According to HSE06 on r2SCAN geometries, a recoiling N atom in Si3N4 (β-Si3N4 structure, off the threefold axes, bonded to 3 Si, 182-atom cell at 0 K, kicked about 3° off the line of one of its bonds, towards that neighbour, 3° from pointing at a bonded neighbour, 90° from the c axis, on a line that passes 0.1 Å from the Si atom 1.7 Å ahead, one trajectory after a recoil of 46.9 eV) (remark: not checked against measurements) has a maximum potential energy along the trajectory relative to the perfect crystal of 35.47 eV. At the r2SCAN molecular dynamics level, a struck O lattice atom in SiO$_2$ (low-quartz structure, supercell of 180 atoms at 0 K, struck atom bound to 2 Si and launched with 22.6 eV along [0.45 0.55 -1 -0.62], 48° from the vector to a bonded atom, O at forward distance 4.5 Å and lateral offset 0.6 Å, one simulation) shows a PE at 2.73 fs, referenced to the perfect lattice of 2.39 eV, a PE at 4.1 fs, referenced to the perfect lattice of 4.37 eV, a PE at 5.53 fs, referenced to the perfect lattice of 5.36 eV, a PE at 8.62 fs, referenced to the perfect lattice of 6.62 eV, a PE at 12.84 fs, referenced to the perfect lattice of 9.96 eV and a PE at 18.86 fs, referenced to the perfect lattice of 11.50 eV.